AlIn2As3 (space group Cmc21) | PET-OMat-S (machine-learned potential) | formation energy per atom -0.3 eV atom⁻¹
CdGeN₂ (space group R3m, no. 160) | SevenNet-l3i5 (machine-learned potential) | formation energy per atom 0.3 eV atom⁻¹
VW₂Si₆ (space group Fmmm, no. 69) | PBE | formation energy per atom -0.4 eV atom⁻¹
Cs₂PbCdBr₅Cl (space group Pmmm, no. 47) | SevenNet-0 (machine-learned potential) | formation energy per atom -1.4 eV atom⁻¹